First-principles data

Calculations on an O atom (bonded to 1 In, 1 Ga and 1 Zn; 3.01 Å from the defect) at an O vacancy (charge 0; the missing O was bonded to 2 In and 2 Zn; nearest metals Zn at 1.7 Å, In at 2.2 Å, In at 2.6 Å, Zn at 3.0 Å and Ga at 3.1 Å) in amorphous phase of In-Ga-Zn-O with 1:1:2 cation stoichiometry with r2SCAN meta-GGA (remark: not checked against measurements; a learned potential made the glass; with the core hole its sign may differ) yield an initial-state O 1s binding-energy shift (relative to its element's mean in the defect-free film) of 0.20 eV and an initial-state O 1s binding-energy shift (relative to the same atom without the defect) of 0.60 eV.
Calculations on an O atom (bonded to 2 Ga and 2 Zn; 2.41 Å from the defect) at interstitial H (charge -1; as H on metal; nearest metals Ga at 1.6 Å, Zn at 2.0 Å, Zn at 2.4 Å, Ga at 3.1 Å and Zn at 3.1 Å) in amorphous phase of InGaZnO4 (3 K/ps quench) with r2SCAN meta-GGA (remark: not checked against measurements; a learned potential made the glass; usually not the lowest form at this charge; without the cell's charged background, about 0.2 eV higher per unit of positive charge; with the core hole its sign may differ) yield an initial-state O 1s binding-energy shift (relative to its element's mean in the defect-free film) of 0.72 eV and an initial-state O 1s binding-energy shift (relative to the same atom without the defect) of 0.00 eV.
With r2SCAN meta-GGA, we obtain for an O atom (bonded to 2 In and 1 Zn; 3.69 Å from the defect) at an O vacancy (charge 0; the missing O was bonded to 1 In, 1 Ga and 1 Zn; nearest metals Ga at 1.7 Å, In at 1.8 Å, Zn at 2.5 Å, Zn at 3.3 Å and Zn at 3.5 Å) in amorphous phase of In-Ga-Zn-O with 1:3:6 cation stoichiometry (remark: not checked against measurements; a learned potential made the glass; with the core hole its sign may differ) an initial-state O 1s binding-energy shift (relative to its element's mean in the defect-free film) of -0.57 eV and an initial-state O 1s binding-energy shift (relative to the same atom without the defect) of -0.13 eV.
Calculations on an O atom (bonded to 4 Zn; 2.86 Å from the defect) at an O vacancy holding one H (charge +1; as H on metal; the missing O was bonded to 4 Zn; nearest metals Zn at 1.7 Å, Zn at 2.1 Å, Zn at 2.7 Å, Zn at 2.7 Å and Ga at 3.2 Å) in amorphous Ga-Zn mixed oxide with a molar Ga-to-Zn ratio of 1:5 with r2SCAN meta-GGA (remark: not checked against measurements; a learned potential made the glass; without the cell's charged background, about 0.2 eV higher per unit of positive charge; with the core hole its sign may differ) yield an initial-state O 1s binding-energy shift (relative to its element's mean in the defect-free film) of 0.86 eV and an initial-state O 1s binding-energy shift (relative to the same atom without the defect) of 0.24 eV.